First-principles data

Q: What does MACE-MPA-0 (machine-learned potential) give for the (100) surface of TiPtSi2 (Pmn21) (8.1 Å film)?
A: The surface energy γ is 1.23 J m⁻².

Measurements on TiO2 (rutile, P42/mnm) find an electron affinity of 3.9 eV (approximate).
Task: estimate the HSEsol result for the brookite titania(010) surface (Pbca) (9.3 Å thin film).
Answer: electron affinity χ 4.97 eV

Q: What does PBEsol+D3 give for Ge substituting for P in Al2NP (R3m) (25% Ge) (remark: doubtful)?
A: The net magnetic moment of the simulation cell (spin only) is 0.112 μ_B and the maximum local spin moment is 0.034 μ_B.

Task: estimate the r²SCAN result for the orthorhombic Pd2Ag3LiH4(010) surface (Amm2) (4.6 Å thin film) (remark: doubtful: it includes the strain energy of another functional's geometry).
Answer: surface energy γ 0.65 J m⁻²

Q: What does PBE give for the (001) surface of CuAl5 (P2/m) (13.3 Å film)?
A: The work function φ is 4.14 eV.

Task: estimate the LDA result for a neutral N vacancy in Zr4Al2CN (P-3m1) (32-atom cell).
Answer: N(E) within ~0.4 eV of E_F 0.502 states/eV per atom

Q: What does LDA give for a (111) film of CeSn3 (about 8 Å thick, with Y for the outermost Ce)?
A: The magnetic moment is 0.09 μB per atom.

Q: What does RPBE give for neutral Sb_Ga (site 3 of 3) in trigonal AlGaSb2 (P3m1) (periodic cell with 36 atoms)?
A: The theoretical max. energy gap near E_F is 0.238 eV and the theoretical occupied-unoccupied gap is 0.000 eV.

Q: What does SevenNet-l3i5 (machine-learned potential) give for Ti2Ni2GeSi (Pmn21)?
A: The enthalpy of formation is -0.79 eV atom⁻¹.

Task: estimate the rSCAN result for neutral V_P in rhombohedral In4PAs2Sb (R3m) (32-atom cell, chemical potentials of the pure elements) (remark: doubtful: it includes the strain energy of another functional's geometry).
Answer: defect formation enthalpy ΔH_f 2.43 eV

Q: What does PBE give for neutral V_B in AlB2-type tantalum diboride (P6/mmm) (+0.75% biaxial strain in the (0001) plane, 24-atom supercell)?
A: The N(E) within ~0.4 eV of E_F is 0.268 states/eV per atom.

Q: What does PBEsol give for D03 GaFe3?
A: The enthalpy of formation is -0.11 eV atom⁻¹.

Q: What does PBE give for the orthorhombic MoW2(010) surface (Cmmm) (9.5 Å thin film)?
A: The work function φ is 4.03 eV.

Task: estimate the PBEsol result for the (100) surface of rutile VO2 (P42/mnm) (6.8 Å film).
Answer: surface energy γ 0.78 J m⁻²

Q: What does PET-OMAD-S (machine-learned potential) give for InAlS3 (Cc)?
A: The B_0 is 26 GPa.

Q: What does PBE give for the bcc elemental iron(001) surface (Im-3m) (14.2 Å thin film)?
A: The magnetic moment is 2.43 μB per atom.